DFT results

compound	symmetry	system	method	remark	result
B4 magnesium selenide	-	-	AM05	doubtful: it includes the strain energy of another functional's geometry	relative energy E_rel vs. the NiAs-type polymorph 16.99 meV/atom
monoclinic NbBi2KO6	C2/m	-	DFT (r2SCAN)	doubtful	CBM effective mass 1.65 m₀
cubic NbZrF6	Fm-3m	-	TPSS	doubtful: a missing or small moment may come from starting with too little spin, or none	DOS within ~0.2 eV of E_F 1.134 states/eV per atom
Ag3In3TeSe5	Cm	-	DFT (r2SCAN)	-	V/N 23.4 A^3/atom
tetragonal AuAgIr2Lu4C2	I4/mmm	-	DFT (r2SCAN)	without LO-TO splitting	top zone-centre optical mode 997 cm-1
tetragonal Ca2RbCsP2	P4mm	-	MS0	-	V/N 34.4 A^3/atom
orthorhombic MoNb5	Cmmm	-	PET-OMat-S (machine-learned potential)	without LO-TO splitting	top zone-centre optical mode 234 cm-1
tetragonal ZnMgTe2	P-4m2	(001) in-plane biaxial strain of -2.25%, no out-of-plane cell relaxation	r2SCAN+D4	without LO-TO splitting	top zone-centre optical mode 324 cm-1
Y6AlSnC2	Fm-3m	-	MACE-MPA-0 (machine-learned potential)	-	formation energy per atom -0.57 eV per atom
orthorhombic calcium metagermanate perovskite	-	-0.5% strain applied along the [001] axis	DFT-PBEsol	-	energy relative to the unstrained structure 0.200 meV/atom; applied uniaxial stress (σ > 0 for tension) -1.228 GPa
tetragonal W3Al	P4/mmm	-	DFT-PBEsol	without LO-TO splitting	top zone-centre optical mode 345 cm-1
monoclinic AlAu2Ag	Cm	using the MgAu2Al cell parameters	DFT (r2SCAN)	-	avg. NN distance r_NN 2.723 Å; ⟨d_NN⟩ (Ag site, 13-fold coordination) 2.970 Å